Computed values

When Rb₂ScSbS₄ (space group R3̄m) is calculated with r²SCAN+rVV10, the mass density is 3.79 g/cm³, the decomposition energy ΔEd (compound minus competing phases) is 55 meV atom⁻¹ and the energy of cohesion is 4.02 eV atom⁻¹.